At the the study of doping limits (r2SCAN, against HSE06's band edges) level, NaLiMg2Zn2Al2Te8 (space group P-4) shows a p-type Fermi-level pinning energy above the valence-band maximum of 1.10 eV, an upper limit of the Fermi level under n-type doping, measured down from the CBM of 0.82 eV and a min(n-type doping limit below CBM, p-type doping limit above VBM) of 0.82 eV. According to DFT-r2SCAN, Mg$_2$Se$_8$Sn$_2$Zr (space group No. 19) has a G-modulus of 20 GPa and a tensile modulus of 51 GPa. According to DFT-r2SCAN, α-PdBi2 (space group C2/m) has a bulk modulus B of 58 GPa. At the DFT-r2SCAN level, Nb$_{24}$O$_{25}$ (space group No. 221) shows a formation energy from the elements of -2.23 eV per atom. At the DFT-r2SCAN level, Ge$_5$La$_2$Pd$_3$ (space group No. 72) shows a volume of 19.6 Å³ per atom. At the DFT-r2SCAN level, Al$_2$Ru$_2$Sc (space group No. 139) shows a ρ of 6.71 g/cm³, an energy above the lowest-energy combination of other phases of -11 meV/atom, an energy of cohesion of 5.48 eV per atom and a density of states at the Fermi level of 0.43 per eV per atom. According to PET-OMat corrected by r2SCAN+rVV10, AgTa2F12 (space group P-1) (remark: an upper limit) has a base-10 logarithm of the partial ionic conductivity of fluorine at 800 K with no defects introduced (value or upper bound) of -2.32 log₁₀ of S/cm. According to DFT-r2SCAN, a neutral copper monovacancy (VCu) in Al$_2$Cu$_3$Hf$_4$Ir$_2$Sn$_3$Ta (space group No. 5) has a net magnetic moment of the vacancy supercell relative to the pristine supercell of 1 Bohr magnetons.